DFT results

zinc-blende aluminum antimonide, point defect P_Al
functional: DD-RSH-CAM
remark: spin-orbit coupling matters here, and is left out
transition level above valence band (+2/+1): 0.33 eV
transition level below conduction band (+2/+1): 1.46 eV
transition level above valence band (+1/0): 0.73 eV
transition level below conduction band (+1/0): 1.06 eV

amorphous Ga-Zn-O with Ga:Zn = 5:1, Ga atom (bonded to 4 O; 3.07 Å from the defect) at interstitial H (charge -1; as H on metal; nearest metals Ga at 1.7 Å, Ga at 2.0 Å, Ga at 2.5 Å, Zn at 2.9 Å and Ga at 3.1 Å)
functional: LAK on r2SCAN geometries
remark: such values missed their lab check; a learned potential made the glass; usually not the lowest form at this charge
quadrupole coupling C_Q of ⁷¹Ga: 26.8 MHz